Calculated properties

Q: What does r2SCAN+rVV10 give for a neutral Te monovacancy in K2Sr14Ge3Te9 (R3, #146) (Te-rich limit)?
A: The E_form is 4.53 eV.